Simulation summary

| Compound | Symmetry | System | Functional | Result |
|---|---|---|---|---|
| LiAuCuTl | F-43m | - | DFT-PBEsol | ρ_calc 12.34 g/cm³; mean nearest-neighbour distance 2.742 Å; unit-cell parameter a 6.333 Å; average distance from the Tl site to its 8 nearest neighbors 2.742 Å |
| Ti12Cd2TlSn | P-6m2 | - | DFT-PBEsol | ρ_calc 6.708 g/cm³; mean nearest-neighbour distance 2.876 Å; unit-cell parameter a 5.814 Å; lattice parameter c 9.490 Å; average distance from the Cd site to its 12 nearest neighbors 2.915 Å |
| ordered TiSe1.5Te0.5 | P3m1, no. 156 | - | rev-vdW-DF2 | ρ_calc 5.465 g/cm³; mean nearest-neighbour distance 2.608 Å; unit-cell parameter a 3.530 Å; lattice parameter c 12.96 Å; average distance from the Ti site to its 6 nearest neighbors 2.632 Å |
| CoFe7 | Im-3m, no. 229 | -1% biaxial strain in the (001) plane | DFT-r2SCAN | ρ_calc 8.130 g/cm³; mean nearest-neighbour distance 2.462 Å; minimum first-shell coordination distance d_min of Fe 2.462 Å; largest Fe–ligand distance in the first coordination shell 2.462 Å; εzz (z normal to the (001) plane) 1.387 % |
| TlScGe | F-43m, no. 216 | - | DFT-PBE | ρ_calc 6.794 g/cm³; mean nearest-neighbour distance 2.946 Å; unit-cell parameter a 6.802 Å; average distance from the Tl site to its 8 nearest neighbors 2.946 Å |
| TaSSe | P21/m | - | PBE+D3(BJ) | ρ_calc 7.922 g/cm³; mean nearest-neighbour distance 2.504 Å |
| AuNa5Sb2 | R-3m, no. 166 | - | DFT-PBE | ρ_calc 4.118 g/cm³; mean nearest-neighbour distance 3.019 Å; unit-cell parameter a 5.328 Å; lattice parameter c 27.33 Å; average distance from the Na site to its first coordination shell 3.485 Å |
| ordered Ca0.5Sr0.5SnSe3 | Imm2, no. 44 | - | DFT-r2SCAN | ρ_calc 4.978 g/cm³; mean nearest-neighbour distance 2.770 Å; unit-cell parameter a 7.331 Å; b 10.49 Å; lattice parameter c 7.277 Å; average distance from the Ca site to its 5 nearest neighbors 2.992 Å |